DFT results

cubic barium difluoride was studied in r2SCAN0, where its a-axis lattice constant equals 6.175 angstrom. In the lab, BaF2 (Fm-3m) shows a = 6.2 Å (cF12).
Within B3LYP, 1T-zirconium disulphide (remark: it relaxed far from the starting structure) is found to have an E_f of -1.82 eV/atom. In the lab, it shows a formation enthalpy of -577.4 kJ/mol, or -1.995 eV/atom (hexagonal, 298 K).
arsenous iodide (space group R-3) was studied in vdW-DF-cx (remark: it relaxed far from the starting structure), where its a-axis lattice constant equals 7.064 angstrom and its cell parameter along the c axis equals 19.993 angstrom. Experiment gives it a = 7.215, c = 21.468 Å.
tetragonal dimolybdenum nitride was studied in revPBE, where its magnetization M equals 0.00 μB per atom.